- Al2GeSe (110) [I-42d], 8.1 Å film: r2SCAN+rVV10 (remark: doubtful: it includes the strain energy of another functional's geometry) surface energy 0.84 J/m2
- ordered Sc0.5In0.5N [Pmc2_1]: DFT (PBEsol) hole mass (harmonic mean over directions) 1.592 m_e, shear modulus (Hill average) 43.58 GPa, Young's modulus (Hill average) 118.4 GPa, Poisson's ratio (Hill average) 0.358, longitudinal speed of sound in a polycrystal 6.114 km/s, transverse speed of sound in a polycrystal 2.874 km/s
- Rh3Y2Si (10-10) [P6_3/mmc], 9.5 Å film: DFT (r2SCAN) work function 3.20 eV
- ordered Mg0.5Hg0.25Zn0.25Se (100) [I-42m], 11.9 Å film: hybrid DFT (HSE06) calculated smallest direct gap 2.273 eV